Compound; Symmetry; Functional; CBM effective mass [m_0]
Ge5Si3; R3m, no. 160; PBE; 0.27